Hf4Nb in No. 164, external pressure of 0.5 GPa / AM05 / density of states within about 0.2 eV of the Fermi level: 0.894 states/eV per atom
ZrN in No. 194, -0.5% (11-20) biaxial strain / WC / density of states within about 0.2 eV of the Fermi level: 0.270 states/eV per atom
Si4CGe3 in No. 38, -1.6% strain applied along the [010] axis / PBE+D3(BJ) (remark: doubtful) / density of states within about 0.2 eV of the Fermi level: 0.108 states/eV per atom
AgAl in No. 166 / DFT-PBE / density of states within about 0.2 eV of the Fermi level: 0.338 states/eV per atom / mean Fermi velocity: 10.24 10⁵ m/s
Li2Hg2Sn2Sb3As in Fmm2 / DFT-PBE / density of states within about 0.2 eV of the Fermi level: 0.223 states/eV per atom
TaTiN2 in No. 123, +2.4% (001) biaxial strain / revPBE / density of states within about 0.2 eV of the Fermi level: 0.474 states/eV per atom / mean Fermi velocity: 7.873 10⁵ m/s / mean in-plane stress, positive in tension: 14.84 GPa
CoNi2Cu in No. 99, -3% (001) biaxial strain / DFT-PBE / density of states within about 0.2 eV of the Fermi level: 1.132 states/eV per atom / mean Fermi velocity: 2.572 10⁵ m/s / spin polarisation near the Fermi level: -62.05 % / largest spin moment on one atom: 1.689 μB / mean in-plane stress, positive in tension: -8.145 GPa
Ni3Pd3Sn2 in No. 6 / DFT-PBE / density of states within about 0.2 eV of the Fermi level: 0.553 states/eV per atom
HfTi2N3 in No. 71, +1.2% strain applied along the [100] axis / DFT-PBE / density of states within about 0.2 eV of the Fermi level: 0.420 states/eV per atom / energy relative to the unstrained cell: 1.773 meV/atom / uniaxial stress, positive in tension: 4.777 GPa
AgInPI in R3m / DFT-PBEsol / density of states within about 0.2 eV of the Fermi level: 0.306 states/eV per atom / mean Fermi velocity: 5.206 10⁵ m/s
Si5C3Ge2 in No. 160, external pressure of 10 GPa / GFN1-xTB (tight binding) (remark: doubtful: the k-mesh, or the interpolation on it, may be too coarse) / density of states within about 0.2 eV of the Fermi level: 0.173 states/eV per atom
antiperovskite Cr3GaN, uniaxially strained by +3% along [111], zero transverse strain / DFT (LDA) / density of states within about 0.2 eV of the Fermi level: 0.999 states/eV per atom / energy relative to the unstrained cell: 11.54 meV/atom / uniaxial stress, positive in tension: 11.24 GPa
La2PtAuAl6 in Cm, at 1 GPa / DFT-PBE (remark: doubtful) / density of states within about 0.2 eV of the Fermi level: 0.374 states/eV per atom
ZrTaSe2Te2 in No. 10 / DFT-PBE / density of states within about 0.2 eV of the Fermi level: 0.509 states/eV per atom
Hf2Ag in No. 139 / AM05 / density of states within about 0.2 eV of the Fermi level: 0.410 states/eV per atom / mean Fermi velocity: 4.692 10⁵ m/s
face-centered cubic Cu, +1.5% (110) biaxial strain / DFT-PBEsol / density of states within about 0.2 eV of the Fermi level: 0.313 states/eV per atom / mean Fermi velocity: 10.64 10⁵ m/s
fluorite-type CoSi2 in No. 225 / DFT (LDA) / density of states within about 0.2 eV of the Fermi level: 0.334 states/eV per atom / mean Fermi velocity: 7.678 10⁵ m/s
HfTa2Ge6 in No. 21, -3% (100) biaxial strain, out-of-plane dimension fixed / DFT-r2SCAN / density of states within about 0.2 eV of the Fermi level: 0.222 states/eV per atom / energy relative to the unstrained cell: 43.40 meV/atom / mean in-plane stress, positive in tension: -14.94 GPa
SrZrPd4Si4 in No. 99 / DFT-PBEsol / density of states within about 0.2 eV of the Fermi level: 0.531 states/eV per atom
Sr2CdOsO6 in Fm-3m / DFT-PBE / density of states within about 0.2 eV of the Fermi level: 0.396 states/eV per atom / spin polarisation near the Fermi level: 98.66 % / largest spin moment on one atom: 1.273 μB
AgAl3 in No. 221 / DFT-PBEsol / density of states within about 0.2 eV of the Fermi level: 0.344 states/eV per atom / mean Fermi velocity: 12.88 10⁵ m/s / shear modulus (Hill average): 22.82 GPa / Young's modulus (Hill average): 63.21 GPa / elastic constant C11: 152.2 GPa / elastic constant C12: 61.54 GPa
layered perovskite Sr2RuO4 in No. 139, uniaxially strained by +2% along [100], zero transverse strain / DFT-PBE / density of states within about 0.2 eV of the Fermi level: 0.513 states/eV per atom / spin polarisation near the Fermi level: 11.50 % / largest spin moment on one atom: 0.388 μB / energy relative to the unstrained cell: 3.539 meV/atom / uniaxial stress, positive in tension: 4.044 GPa
Ag3Zn3Pb2 in No. 25, constrained to the Ag3Zn3Sn2 lattice / DFT-PBEsol / density of states within about 0.2 eV of the Fermi level: 0.304 states/eV per atom
MnCoPdNi in No. 25, -3% (001) biaxial strain, out-of-plane dimension fixed / DFT-PBE / density of states within about 0.2 eV of the Fermi level: 0.771 states/eV per atom / mean Fermi velocity: 2.815 10⁵ m/s / spin polarisation near the Fermi level: -45.47 % / largest spin moment on one atom: 3.237 μB / mean in-plane stress, positive in tension: -13.77 GPa